Calculated properties

According to HSE, Sr$_2$SnS$_4$ (Ama2, #40) has a calculated direct band gap of 3.62 eV, a calculated SOC-corrected band gap of 3.58 eV and a calculated minimum vertical band gap in the presence of SOC of 3.58 eV.
At the HSE level, V$_3$W(PO$_4$)$_6$ (P1, #1) shows a calculated direct band gap of 2.75 eV and a calculated SOC-corrected band gap of 2.74 eV.
According to HSE, RbSbCl$_2$F$_2$ (P2/c, #13) has a calculated direct band gap of 4.59 eV, a calculated SOC-corrected band gap of 4.50 eV and a calculated minimum vertical band gap in the presence of SOC of 4.53 eV.
According to r2SCAN+U, ZnCo3(P2O7)2 (P21/c) has a calculated direct band gap of 3.23 eV.
At the HSE level, KZnFeF$_6$ (Imma, #74) shows a calculated direct band gap of 4.47 eV.
According to HSE, MgRhOsO6 (P42nm) has a calculated direct band gap of 0.79 eV.
At the HSE level, ordered LiGe$_{0.5}$Si$_{0.5}$Se$_2$ (Pmn2$_1$, #31) shows a calculated direct band gap of 2.34 eV and a calculated SOC-corrected band gap of 1.97 eV.
According to HSE, ordered K$_{0.5}$Na$_{1.5}$AgP (Pm, #6) has a calculated direct band gap of 1.61 eV and a calculated SOC-corrected band gap of 1.31 eV.
According to HSE, Cs2PdI2Br2 (Pmm2, orthorhombic) has a calculated direct band gap of 2.40 eV, a calculated SOC-corrected band gap of 1.98 eV and a calculated minimum vertical band gap in the presence of SOC of 2.24 eV.
At the HSE level, NaHg$_2$InS$_4$ (I$\bar{4}$2m, #121) shows a calculated direct band gap of 1.57 eV, a calculated SOC-corrected band gap of 1.57 eV and a calculated minimum vertical band gap in the presence of SOC of 1.57 eV.
At the HSE level, TlAcFe$_2$O$_6$ (Imm2, #44) shows a calculated direct band gap of 2.25 eV and a calculated SOC-corrected band gap of 1.74 eV.
At the HSE level, C$_{18}$H$_{10}$BF$_2$N$_3$ (P$\bar{1}$, #2) shows a calculated direct band gap of 2.02 eV and a calculated SOC-corrected band gap of 2.02 eV.
According to HSE, Ag$_2$SnTe$_2$Se (Cmc2$_1$, #36) has a calculated direct band gap of 0.54 eV, a calculated SOC-corrected band gap of 0.37 eV and a calculated minimum vertical band gap in the presence of SOC of 0.37 eV.
According to r²SCAN, Fr$_2$NaAlH$_6$ (Fm$\bar{3}$m, #225) has a calculated direct band gap of 2.80 eV, a calculated SOC-corrected band gap of 2.47 eV and a calculated minimum vertical band gap in the presence of SOC of 2.81 eV.
At the HSE level, C12H24AgI3S6 (C2/m) shows a calculated direct band gap of 2.06 eV, a calculated SOC-corrected band gap of 2.06 eV and a calculated minimum vertical band gap in the presence of SOC of 2.08 eV.
At the r2SCAN+U level, Tl$_3$CdFe$_2$F$_9$ (C2, #5) shows a calculated direct band gap of 2.05 eV and a calculated SOC-corrected band gap of 1.88 eV.
According to HSE, C$_3$H$_4$N$_4$ (P2$_1$/c, #14) has a calculated direct band gap of 3.54 eV and a calculated SOC-corrected band gap of 3.54 eV.
At the HSE level, AsP$_2$BrO$_8$ (C2/m, #12) shows a calculated direct band gap of 3.02 eV and a calculated SOC-corrected band gap of 2.97 eV.
According to HSE, HgZnTe2 (Pmn21) has a calculated direct band gap of 0.94 eV, a calculated SOC-corrected band gap of 0.68 eV and a calculated minimum vertical band gap in the presence of SOC of 0.68 eV.
According to HSE, SiSCl (P$\bar{1}$, #2) has a calculated direct band gap of 4.24 eV and a calculated SOC-corrected band gap of 3.39 eV.
At the HSE level, Cu2ScCrO4 (P-3m1) shows a calculated direct band gap of 3.60 eV.
At the HSE level, MgCr3(SO4)6 (R3) shows a calculated direct band gap of 1.44 eV.
According to r2SCAN+U, CaCuMgF$_6$ (C2/c, #15) has a calculated direct band gap of 2.86 eV.
According to r²SCAN, CsPaIrO$_6$ (Imma, #74) has a calculated direct band gap of 0.53 eV and a calculated SOC-corrected band gap of 0.15 eV.